Simulation summary

compound  system  functional  remark  result
Ni_Al defect in the first atomic plane of the Al-terminated (001) facet of θ-CuAl2  -  rev-vdW-DF2  -  height of Ni above the clean surface's top atoms -0.51 Å; displacement of Ni from the lattice site 0.76 Å; distance from Ni to the nearest Al 2.38 Å; distance from Ni to the nearest Cu 2.50 Å; Bader charge of Ni -1.64 e; largest displacement of a host atom 0.60 Å
Ni substituting for one W atom at a depth of 5.1 Å in Si-terminated tetragonal WSi2(112)  -  rev-vdW-DF2  -  height of Ni above the clean surface's top atoms -5.18 Å; displacement of Ni from the lattice site 0.07 Å; distance from Ni to the nearest Si 2.55 Å; Bader charge of Ni -0.16 e; largest displacement of a host atom 0.13 Å
Ni in place of one W atom 4.4 Å below the W(110) surface  -  rev-vdW-DF2  -  height of Ni above the clean surface's top atoms -4.49 Å; displacement of Ni from the lattice site 0.07 Å; distance from Ni to the nearest W 2.69 Å; Bader charge of Ni -0.31 e; largest displacement of a host atom 0.06 Å
Ni substituting for one Mo atom at a depth of 1.5 Å in Si-terminated Mo3Si(110)  -  rev-vdW-DF2  -  height of Ni above the clean surface's top atoms -1.67 Å; displacement of Ni from the lattice site 0.13 Å; distance from Ni to the nearest Mo 2.47 Å; distance from Ni to the nearest Si 2.57 Å; Bader charge of Ni -0.27 e; largest displacement of a host atom 0.10 Å
one Ni atom filling a monovacancy 2.2 Å beneath the Ta(110) surface  -  rev-vdW-DF2  -  height of Ni above the clean surface's top atoms -2.36 Å; displacement of Ni from the lattice site 0.12 Å; distance from Ni to the nearest Ta 2.71 Å; Bader charge of Ni -0.75 e; largest displacement of a host atom 0.17 Å
Ni in place of one Si atom 4.6 Å below the Si-terminated NiSi2(111) surface  -  rev-vdW-DF2  -  height of Ni above the clean surface's top atoms -4.64 Å; displacement of Ni from the lattice site 0.03 Å; distance from Ni to the nearest Ni 2.45 Å; distance from Ni to the nearest Si 2.54 Å; Bader charge of Ni -0.12 e; largest displacement of a host atom 0.17 Å
one Ni atom filling a monovacancy 4.0 Å beneath the Rh(110) surface  -  rev-vdW-DF2  -  height of Ni above the clean surface's top atoms -3.96 Å; displacement of Ni from the lattice site 0.01 Å; distance from Ni to the nearest Rh 2.64 Å; Bader charge of Ni 0.19 e; largest displacement of a host atom 0.05 Å
Ni in place of one Si atom in the top plane of the Si-terminated PtSi(011) surface  axes b < a < c, Ni relaxes off the site  rev-vdW-DF2  -  height of Ni above the clean surface's top atoms -1.93 Å; displacement of Ni from the lattice site 1.93 Å; distance from Ni to the nearest Si 2.19 Å; distance from Ni to the nearest Pt 2.53 Å; Bader charge of Ni -0.32 e; largest displacement of a host atom 0.91 Å
Cu(100) with one top-layer Cu atom replaced by Ni  -  rev-vdW-DF2  run without spin, though it may be magnetic  height of Ni above the clean surface's top atoms -0.08 Å; displacement of Ni from the lattice site 0.08 Å; distance from Ni to the nearest Cu 2.46 Å; Bader charge of Ni -0.10 e; largest displacement of a host atom 0.03 Å
Pd(111) with one top-layer Pd atom replaced by Ni  -  rev-vdW-DF2  magnetic, but relaxed without spin  height of Ni above the clean surface's top atoms -0.20 Å; displacement of Ni from the lattice site 0.20 Å; distance from Ni to the nearest Pd 2.60 Å; Bader charge of Ni 0.23 e; largest displacement of a host atom 0.04 Å
Ni substituting for one Ti atom at a depth of 1.3 Å in Al-terminated Al3Ti(110)  -  rev-vdW-DF2  -  height of Ni above the clean surface's top atoms -1.53 Å; displacement of Ni from the lattice site 0.28 Å; distance from Ni to the nearest Al 2.43 Å; Bader charge of Ni -1.06 e; largest displacement of a host atom 0.10 Å